DFT results

When Y2PTe (R-3m) is calculated with GAM, the density of electronic states g(E) within roughly 0.4 eV on either side of the Fermi level is 0.360 states/eV per atom. We ran HSE on hexagonal Fe3SiW2 (P6_3/mmc, no. 194) and found that its density of electronic states g(E) within roughly 0.4 eV on either side of the Fermi level is 0.206 states/eV per atom, its degree of spin polarisation around E_F is 6.10 % and its largest on-site spin moment is 2.810 Bohr magnetons. We ran GGA-PBEsol on a neutral Ti vacancy (site 1 of 2) in Ti2AlN (R3m) (28-atom cell) and found that its density of electronic states g(E) within roughly 0.4 eV on either side of the Fermi level is 0.466 states/eV per atom. We ran r²SCAN on a neutral La self-interstitial (La(i)) in rhombohedral La8NP3Te4 (R-3m, no. 166) (supercell size: 32 atoms) and found that its density of electronic states g(E) within roughly 0.4 eV on either side of the Fermi level is 0.397 states/eV per atom. We ran GGA-PBEsol on a neutral C vacancy in Si5C (P2/m) (24-atom cell) and found that its density of electronic states g(E) within roughly 0.4 eV on either side of the Fermi level is 0.236 states/eV per atom. We ran OFR2 on a neutral O interstitial defect (O(i)) in monoclinic In4PtSr (P2_1/m, no. 11) (supercell size: 24 atoms) and found that its density of electronic states g(E) within roughly 0.4 eV on either side of the Fermi level is 0.351 states/eV per atom. We ran HISS on substitutional Ni on the Al site (Ni(Al)) in orthorhombic AlGa4Y (Pmma, no. 51) (1 in every 4 substituted) and found that its density of electronic states g(E) within roughly 0.4 eV on either side of the Fermi level is 0.311 states/eV per atom. When tetragonal Al2CuPt2Ru (P-4m2, no. 115) is calculated with r²SCAN, the density of electronic states g(E) within roughly 0.4 eV on either side of the Fermi level is 0.655 states/eV per atom. When substitutional Si on the Ge site (Si(Ge)) (4-fold site) in orthorhombic AgGa4Ge3Sr2 (C222, no. 21) (1 in every 9 substituted) is calculated with SOGGA, the density of electronic states g(E) within roughly 0.4 eV on either side of the Fermi level is 0.303 states/eV per atom. When substitutional P on the Sn site (P(Sn)) (next to 2 Ge, 1 Si and 1 Sn) in monoclinic Ge3Si2Sn3 (Pm, no. 6) (1 in every 12 substituted) is calculated with GGA-PBEsol, the density of electronic states g(E) within roughly 0.4 eV on either side of the Fermi level is 0.167 states/eV per atom. We ran HSE03 on tetragonal AgAu2Mg2 (P4/mbm, no. 127) (remark: doubtful) and found that its density of electronic states g(E) within roughly 0.4 eV on either side of the Fermi level is 0.261 states/eV per atom. We ran r²SCAN on substitutional Ti on the Hf site (Ti(Hf)) in trigonal C3Hf2Nb (P-3m1, no. 164) (1 in every 8 substituted) and found that its density of electronic states g(E) within roughly 0.4 eV on either side of the Fermi level is 0.237 states/eV per atom.